First-principles data

rev-vdW-DF2 predicts that the band of the antisymmetric deformation of CH3 bonded to C (4 modes per cell) at the reacting site after the step AlMe2(OiPr) → AlMe(OiPr)* + Me* on bare Mo(110) surface (1.1 nm² surface cell) (remark: such values missed their lab check in r2SCAN+rVV10; the product may have lower forms) has an intensity-weighted harmonic frequency ΣI_iω_i/ΣI_i of 1428 1/cm.